Computed values

CoSi2 growth on Co/Si-terminated CoSi2(110) by thermal ALD with Co(iPr2DAD)2 as precursor and SiHCl3 followed by H2 as co-reactants, doses: 10 Pa for 2 s then 100 Pa for 10 s then 100 Pa for 10 s, with 5 s purges, iPr-dad: 1,4-diisopropyl-1,4-diazabutadiene by a mean-field microkinetic model on RPBE//rev-vdW-DF2 (worse than guessing on published processes) (remark: this model missed its lab check; the model has no sink for the precursor's carbon, so any that stays limits growth; some by-products' volatility is assumed; no growth of CoSi2; that may be false, as this functional puts deposition too far uphill; not yet steady) → net Co atom uptake per ALD cycle at 200 °C -0.0070 atoms/nm², net Si atom uptake per ALD cycle at 200 °C -0.014 atoms/nm²
gaseous TiCp(NMe2)3, name: (cyclopentadienyl)tris(dimethylamido)titanium by binary-encounter-Bethe (BEB) theory on G0W0 levels//ωB97X-D3(BJ) (remark: not checked against measurements) → σ_ion (total, electron impact, 50 eV) 41.8 Å², σ_ion (total, electron impact, 70 eV) 43.9 Å², σ_ion (total, electron impact, 100 eV) 42.5 Å², σ_ion (total, electron impact, 200 eV) 33.5 Å², σ_ion (total, electron impact, 500 eV) 19.6 Å², σ_ion (total, electron impact, 1000 eV) 11.8 Å²
the aqueous cleavage of the In-O bond of InCl2(H2O)-OIn(OH)2(H2O) (a cluster model of In2O3) by HCl, 3 further explicit waters, etchant at 1 mol/L, its parts already together, a path on which the metal first binds the new group by r²SCAN-D4/SMD//B3LYP-D4 (remark: this method missed its lab check; includes the metal's uptake of water; the metal may hold too few waters; forms with a further bridge, which can be much lower, were left out) → complexation free energy at 25 °C (reactant complex minus separated reactants) -78.6 kJ/mol, free energy of the In–Cl bond-forming transition state TS1 relative to the isolated reactants at 25 °C -72.3 kJ/mol, relative Gibbs energy ΔG of the intermediate (bond uncleaved, incoming non-water group bound to the metal, 25 °C, separated reactants as zero) -103.8 kJ/mol, free energy of the second transition state (In–O bond breaking) relative to the isolated reactants at 25 °C -66.3 kJ/mol, ΔG_PC relative to isolated reactants (T = 25 °C) -71.0 kJ/mol
amorphous In-Ga-Zn oxide (In:Ga:Zn = 4:1:1), O atom (bonded to 4 In; 3.25 Å from the defect) at an O vacancy holding two H (charge 0; as two H on metals; the missing O was bonded to 3 In; nearest metals In at 2.1 Å, In at 2.2 Å, In at 2.2 Å, In at 3.0 Å and In at 3.4 Å) by DFT-r2SCAN (remark: such values missed their lab check; a learned potential made the glass) → C_Q(¹⁷O) -3.15 MHz, η_Q 0.71
a-Al2O3-coated a-In3GaZn2O8, Zn atom (bonded to 4 O at 1.92 to 2.20 Å; 2.9 Å from the defect's centre; 1.8 Å into the amorphous In3GaZn2O8 from the interface) at an In vacancy with added H (charge 0; 1.7 Å into the amorphous In3GaZn2O8 from the interface) in a stack by HSE06 ΔSCF (remark: atoms' shifts narrowly missed their lab check; one small model of the interface) → ΔE_B(Zn 2p) relative to the same atom in the defect-free system 0.10 eV
HfCp2Cl2 adsorbed on Hf/N-terminated HfN(100) by rev-vdW-DF2 (remark: this method missed its lab check) → binding energy to the surface (negative if bound) -1.76 eV, formation energy relative to Hf(s), CH4(g), HCl(g) and H2(g) 4.97 eV
reaction Si3H8* + F* → SiH3SiH2SiH2* + HF* on Si-terminated TaSi2(10-12) precovered with 15.7 F per nm², 1.53 nm² of surface per periodic cell by optB88-vdW//rev-vdW-DF2 (remark: the same calculation in rev-vdW-DF2 missed its lab check on clean surfaces' barriers; the surface itself rearranges; the layer rearranges into a lower form than its reference; an adsorbed state may be short-lived; it may split as it lands; the layer rearranges into a higher form than its reference, and a lower one may exist; the layer has a lower arrangement that the search missed; the barrier may be far too high, as the path may not begin at the reactant's lowest pose; the search may have missed a lower arrangement of the layer; may include a further rebuilding of the surface) → E_a relative to separately adsorbed reactants 3.59 eV
gaseous ZnBrI, name: bromoiodozinc by G0W0@ωB97X-D3(BJ)//ωB97X-D3(BJ) → electron binding energy of occupied level 1, numbered downward from the highest with degenerate levels taken together 10.2 eV
Si–N bond-breaking reaction between H2PO4⁻ and a cluster mimicking silicon nitride (Si(OH)2F-NHSiH3) under aqueous conditions, extra explicit waters: 3, etchant: 1 M, mechanism: associative by LC-ωPBE-D3(BJ)/SMD//B3LYP-D4 (remark: this method missed its lab check) → complexation free energy at 25 °C (reactant complex minus separated reactants) -1.9 kJ/mol, free energy of the Si–O bond-forming transition state TS1 relative to the isolated reactants at 25 °C 15.4 kJ/mol, relative free energy ΔG of the adduct IM1 at 25 °C (separated reactants taken as zero) 2.9 kJ/mol, relative Gibbs energy of TS2 (hydrogen transfer, 25 °C, separated reactants as zero) 28.9 kJ/mol, G_rel of intermediate 2 (adduct, 25 °C, reference: reactants at infinite separation) -2.6 kJ/mol, G(TS3, Si-N breaking) − ΣG(isolated reactants) at 25 °C 10.2 kJ/mol
rearranged bare β-Si3N4(0001) after chlorine adsorption to a coverage of 9.3 nm⁻², reaction Cl(g) → Cl(surface), simulation cell with a 1.50 nm² cross-section parallel to the surface by r²SCAN+rVV10 (remark: not checked against measurements; a rebuilt layer, which a real surface needn't reach; its edge-sharing tetrahedra may be unusually reactive) → mean energy of reaction for building up this coverage from zero -3.08 eV
polar orthorhombic HfO2 (space group Pca2_1) with 3.12% of the cations replaced by Al and 1.56% of the anions replaced by H, zero external stress, single Hf31AlO63H SQS cell, concerted ferroelectric switching via tetragonal geometry by r²SCAN+rVV10 (remark: the tetragonal structure is distorted) → V‡ per cation site 33.20 Å^3, computed E_gap (at the transition state) 5.01 eV
near-interface C interstitial in nitrided SiO2/4H-SiC on the polar faces, 0.6 Å into the amorphous SiO2 from interface 2, the C face, (000-1), of 4H-SiC against nitrided SiO2, bonded to 2 C at charge +2, bonded to 1 C + 3 Si at charge -2 by HISS (remark: one site in one model; includes a wider rearrangement of the stack; its rebonding leaves an atom further out short of a bond; the defect moves or rebonds away from this site; not converged with the cell's size; the same calculation in HSE06 missed its lab check) → ε(+1/0) − E_VBM, 4H-SiC 1.76 eV
gaseous AsF2Br, name: bromodifluoroarsine by binary-encounter-Bethe (BEB) theory on Hartree-Fock orbitals with an ωB97M-V threshold (remark: this method missed its lab check) → maximum total electron-impact ionization cross section 8.29 Å²
cluster of 3 Ni atoms on Mo(110) precovered with 0.5 ML of O at threefold sites in a (2×1) pattern, energetically lowest form found, including reactive binding to the surface by RPBE (remark: the same calculation in r2SCAN+rVV10 missed its lab check; it reacts with the surface, and a lower structure may well be missing) → cluster binding energy per atom vs. separated adatoms on the surface (positive = bound) 0.27 eV, E/atom above the bulk metal 0.70 eV, E_b = (E_slab + n E_atom − E_cluster/slab)/n 3.44 eV
gallium mononitride, Li_{Ga}–Zn_{Ga} center, spin magnetic moments of 2 and 1 μB in charge states -1 and -2, respectively by DFT-r2SCAN (remark: the pair isn't bound at some charges; from an extrapolated curve; such barriers missed their lab check, and real ones can be far lower) → classical barrier for electron capture at charge state -1 (configuration-coordinate diagram) 1.50 eV, classical activation energy for hole capture at charge -2, from the CC diagram 0.26 eV
a single In adatom at a close-packed step of Rh(100) by r²SCAN+rVV10 (remark: this method missed its lab check on metal adatoms; the program warned about an electronic state; the slab's magnetism may be an artefact) → adsorption energy at the step foot, relative to the free atom (negative = bound) -4.751 eV
Si(100)-(2×1), with one OH and one H on each dimer, and every OH on the same side of the row, C atom (in C12H31MoN4; bonded to 3 H and N; C-N 1.46 Å; one of 2 alike) of reacted Mo(NtBu)2(NMe2)2 (turned into C12H31MoN4 (with H from the slab, on O)), coverage 0.42 per nm² by PBEsol ΔSCF on r²SCAN+rVV10 geometries (remark: its lab check passed, but had no case like this; the surface is metastable, as it has a lower form; other products may be lower) → C 1s core-level binding energy (CLBE, from the surface's pre-adsorption vacuum level, aligned to one measured peak) 289.50 eV
otherwise H-saturated Si(110), reaction C2H4(g) → C2H4* (addition to dangling bonds; one C atom bonds to each site) at two top atoms that face each other across a trough (bare Ge and bare Ge), cell cross-section 1.25 nm² parallel to the surface by r²SCAN+rVV10 → final-state C–Ge bond length (shorter of the two bonds formed) 2.01 Å, product C–Ge distance for the longer of the two bonds formed in the reaction 2.01 Å
ordered Mg0.75Cd0.25Te in P-43m, Ru_{i}, ordered alloy by DD-RSH-CAM (remark: a lower state may be missing; spin-orbit coupling matters here, and is left out; less sure for a partly filled d or f shell; this method missed its lab check) → (1+/0) CTL above the VBM 2.13 eV, (1+/0) CTL below the CBM 1.22 eV
a-InGaZnO4 (low density, 5.24 g/cc), In atom (neighbours O at 2.06, 2.15 and 2.21 Å; nearest metal In at 3.29 Å; 2.86 Å from the defect) with the most spin in its sphere at an O vacancy holding one H (charge 0; as H on metal; the missing O was bonded to 2 In and 1 Ga; nearest metals Ga at 1.9 Å, In at 2.3 Å, In at 2.4 Å, In at 2.9 Å and Ga at 3.2 Å) by DFT-r2SCAN (remark: a learned potential made the glass; this form is never the stable one in HSE06) → site-projected s spin magnetisation (PAW sphere) 0.201 electrons, spin-up minus spin-down p occupancy of the atom's PAW sphere 0.049 electrons, spin-up minus spin-down d occupation in the atom's PAW sphere 0.005 electrons
oxygen vacancy with an added hydrogen atom near the interface of amorphous Al2O3 deposited on β-Ga2O3(-201), β-Ga2O3, d = 3.3 Å from interface 1 by DFT-r2SCAN (remark: one site in one model; the passivant doesn't stay bonded at the defect; the same calculation in HSE06 missed its lab check) → thermodynamic transition level ε(+3/+1) relative to the β-Ga2O3 VBM 1.25 eV
rhombohedral lanthanum aluminium oxide in R-3c, Ga_{La} by DFT-HSE06 → r_min(Ga–O), charge state q = +2 2.01 Å, Ga displacement from the ideal lattice site, charge state +2 0.73 Å, r_min(Ga–O), charge state q = 0 1.93 Å, Ga displacement from the ideal lattice site, charge state 0 0.76 Å, r_min(Ga–O), charge state q = -2 2.64 Å, Ga displacement from the ideal lattice site, charge state -2 0.02 Å
N_O near the Al2O3/GaN(0001) interface, N-face (000-1) GaN/a-Al2O3 interface 2, site 1.8 Å into the Al2O3, bonded to 3 Al by DFT-HSE06 (remark: one site in one model) → net spin polarization N↑ − N↓ in charge state 0 1 μB, d_min of the N atom (bond to Al, q = 0) 1.904 Å, q_IAO(N), charge state 0 -0.74 e, maximum on-site spin moment from Hirshfeld partitioning, on N, charge state 0 0.76 μB
titanium tantalum nitride (TiTaN2) in I41/amd, Ge_{N}, ordered alloy by RPBE on r²SCAN geometries (remark: not checked against measurements) → dissolution energy of Ge with bulk Ge and N2 as reference states 5.76 eV
aqueous acid-hydrolysis intermediate for Ge-O bond cleavage in the SiGe cluster model GeH(SiH3)2-OH with H3O⁺, 3 further explicit waters, etchant at 1 mol/L, associative path; at this point: adduct by B3LYP-D4/C-PCM → distance between the central Ge and the leaving O 2.525 Å
tetragonal (P42/nmc) HfO2 with La on 3.12% of the cation sites, Y on 3.12% of the cation sites and compensating vacancies on 1.56% of the O sites, stress-free, one quasi-random Hf30LaYO63 cell by DFT-PBEsol (remark: the same calculation in r2SCAN+rVV10 missed its lab check; the tetragonal cell is distorted, and is tetragonal only on average) → orientationally averaged static dielectric constant, clamped cell 31.2, smallest principal value of ε_r^S (static) 22.9, intermediate principal static κ at fixed strain 33.8, maximum principal value of the clamped static dielectric tensor (constant strain) 36.9
gaseous MnCp(CO)2(N2)⁺, doublet, cation of: dicarbonyl(cyclopentadienyl)(dinitrogen)manganese by B2GP-PLYP-D3(BJ)//ωB97X-D3(BJ) → electronic energy of the quartet relative to the doublet 0.67 eV, electronic energy of the sextet relative to the doublet 0.71 eV
As dangling bond (backed by one Al, one Ga and one In) with added Cl near the interface of Al2O3 on As-terminated In0.5Ga0.5As(001), 1.1 Å deep in In0.5Ga0.5As, interface 1, top As-terminated In0.5Ga0.5As(001)/Al2O3 interface by DFT-HSE06 (remark: one site in one model; the site was built around H, so may be tight; a lower structure may be missing; the passivant doesn't stay bonded at the defect; the defect moves or rebonds away from this site; not checked against measurements) → binding energy of Cl relative to a free Cl atom (positive if bound), charge state 0 before and after binding 3.52 eV, Cl binding energy E_b (free-atom reference, E_F at the In0.5Ga0.5As VBM, positive = bound) 2.97 eV, Cl binding energy E_b (free-atom reference, positive if bound, E_F at In0.5Ga0.5As midgap) 3.23 eV, Cl binding energy E_b (free-atom reference, positive if bound, E_F at the In0.5Ga0.5As CBM) 3.49 eV
a free-standing (111) film of 6 cation layers cut from polar orthorhombic (Pca21) ZrO2, polar axis c, with 1 × (OH⁻ added on the positive face and H⁺ added on the negative face), doped with 2 N for O and 1 O vacancy per 46 Å² cell, dopants in the outermost cation layer at the polarization's positive face by PBEsol on r²SCAN+rVV10 geometries (remark: not checked against measurements; includes a lasting rearrangement of the host) → reaction energy for N doping by NH3 with H2O given off 1.898 eV per N
a-GaZnO (Ga:Zn = 1:2), Zn atom (bonded to 4 O; 2.47 Å from the defect) at an O vacancy (charge 0; the missing O was bonded to 1 Ga and 3 Zn; nearest metals Ga at 1.4 Å, Zn at 2.0 Å, Zn at 2.4 Å, Zn at 2.5 Å and Ga at 3.4 Å) by LAK on r²SCAN geometries (remark: such values missed their lab check; a learned potential made the glass; includes a lasting rearrangement of the glass) → zinc-67 quadrupolar coupling C_Q 29.0 MHz
gallium monoarsenide, Sn_{Ga}–V_{As} center, spin magnetic moments of 0 and 1 μB in charge states 0 and -1, respectively by DD-r²SCAN (remark: the same atoms are lower as another defect) → (0/1-) CTL above the VBM 1.04 eV, (0/1-) CTL below the CBM 0.30 eV
alpha-aluminum(III) oxide, C_{Al}–Ga_{Al} center, charge state +2, total spin 1/2, approximate point group C1 by DFT-HSE06 → sum of Al atomic spin populations -0.02 electrons, sum of C atomic spin populations 0.00 electrons, sum of Ga atomic spin populations 0.00 electrons, sum of O atomic spin populations 1.02 electrons